Simulation summary

V_La⁰ (5-fold site) in La2Sb (space group P4/nmm) (La-rich case, periodic cell with 24 atoms) was studied in PET-OMAD-S (machine-learned potential), where its formation energy equals 2.08 eV. Within r2SCAN meta-GGA, a neutral Br-on-N antisite in Li5NBr2 (space group Immm) (40-atom cell, from the pure elements) is found to have a formation energy of 2.37 eV. V_Pt⁰ in IrPtCuAl (space group F-43m) (32-atom cell, chemical potentials of the pure elements) was studied in r2SCAN meta-GGA, where its formation energy equals 1.73 eV. N_i⁰ in La9In3C2 (space group P-3m1) (28-atom cell, chemical potentials of the pure elements) was studied in HSE06 hybrid DFT (remark: doubtful: it includes the strain energy of another functional's geometry), where its formation energy equals -3.18 eV. V_Ca⁰ in CaCo2SiGe (space group I4mm) (25-atom cell, chemical potentials of the pure elements) was studied in r2SCAN+SOC, where its formation energy equals 3.54 eV. Within HSE06 hybrid DFT, a neutral Li vacancy (site 2 of 2) in Li2AgMnCl6 (space group P1) (30-atom cell, from the pure elements) (remark: doubtful: it includes the strain energy of another functional's geometry) is found to have a formation energy of 4.20 eV. Within mBEEF, a neutral C interstitial in La2H5 (space group I41/amd) (28-atom cell, H-rich) (remark: doubtful: it includes the strain energy of another functional's geometry) is found to have a formation energy of 0.83 eV. Within SevenNet-0+D3(BJ) (machine-learned potential), B_Ga⁰ (site 1 of 3) in Ga3Al2BAs6 (space group P3m1) (48-atom cell, chemical potentials of the pure elements) is found to have a formation energy of 1.29 eV. Zr_Ti⁰ in ZrTi3C2 (space group P-3m1) (36-atom cell, chemical potentials of the pure elements) was studied in r2SCAN+D3(BJ)-ATM, where its formation energy equals 0.23 eV. Within vdW-DF-cx, P_As⁰ in Al6P2AsSb3 (space group P3m1) (48-atom cell, chemical potentials of the pure elements) (remark: doubtful: it includes the strain energy of another functional's geometry) is found to have a formation energy of -0.20 eV. A neutral V vacancy (site 1 of 2) in V3Sn (space group P4/mmm) (32-atom cell, V-rich) was studied in PET-OMat-S (machine-learned potential), where its formation energy equals 2.10 eV. Within r2SCAN meta-GGA, N_Ga⁰ (site 1 of 3) in Ga3SiCN3 (space group Pm) (32-atom cell, chemical potentials of the pure elements) is found to have a formation energy of 6.86 eV. V_Hf⁰ (site 4 of 4) in VHf4TaC6 (space group P1) (36-atom cell, chemical potentials of the pure elements) was studied in PET-OMat-S (machine-learned potential), where its formation energy equals 7.25 eV. Within r2SCAN+D3(BJ)-ATM, V_Cu⁰ in Rh3CuAl4 (space group Pmmm) (32-atom cell, chemical potentials of the pure elements) is found to have a formation energy of 0.46 eV. Within MACE-MPA-0 (machine-learned potential), a neutral S vacancy (site 3 of 5) in a sheet of Pt3TeS5 (27-atom cell, from the pure elements) is found to have a formation energy of 1.80 eV. N_i⁰ in YPdAl5 (space group P4/mmm) (28-atom cell, chemical potentials of the pure elements) was studied in r2SCAN meta-GGA, where its formation energy equals -0.95 eV. Within MACE-MPA-0 (machine-learned potential), V_O⁰ (next to 2 Ta) in Ba2ScTaO6 (space group P4/mmm) (40-atom cell, chemical potentials of the pure elements) is found to have a formation energy of 6.47 eV. Within WC, V_Si⁰ (5-fold site) in Ba2ZnGa4Si3 (space group P-4m2) (30-atom cell, chemical potentials of the pure elements) (remark: doubtful: it includes the strain energy of another functional's geometry) is found to have a formation energy of 1.32 eV. Within SevenNet-l3i5 (machine-learned potential), a neutral Cs interstitial in Cs2MgCdP2 (space group P-4m2) (24-atom cell, from the pure elements) is found to have a formation energy of 1.93 eV. Within r2SCAN meta-GGA, V_La⁰ in LaPtBi (space group P63mc) (54-atom cell, chemical potentials of the pure elements) is found to have a formation energy of 3.54 eV. V_As⁰ (site 3 of 5) in In7GaAs5Sb3 (space group R3m) (48-atom cell, chemical potentials of the pure elements) was studied in DFT-LDA (remark: doubtful: it includes the strain energy of another functional's geometry), where its formation energy equals 2.62 eV. V_Si⁰ (site 4 of 4) in SnSi7Ge8 (space group Amm2) (32-atom cell, chemical potentials of the pure elements) was studied in HSE06 hybrid DFT (remark: doubtful: it includes the strain energy of another functional's geometry), where its formation energy equals 2.86 eV. V_Ir⁰ (next to 11 Ir and 1 Pt) in Ir8Pt (space group I4/mmm) (Ir-rich case, periodic cell with 27 atoms) was studied in MACE-MPA-0 (machine-learned potential), where its formation energy equals 1.69 eV. A neutral In vacancy in La6In2O (space group Fm-3m) (36-atom cell, from the pure elements) was studied in r2SCAN meta-GGA, where its formation energy equals 3.48 eV.